Crystal & Case & Theory & Remark & Energy above the lowest structure found for this film [meV per cation] \\
\hline
a free-standing (101) film of 5 cation layers cut from tetragonal (P42/nmc) HfO2 & indexed on a 3.6 × 3.6 × 5.2 Å cell, with 5 H2O taken up on each face per 45 Å² cell & r2SCAN+rVV10 & not checked against measurements; it may have no barrier to the lower form; only metastable & 36 \\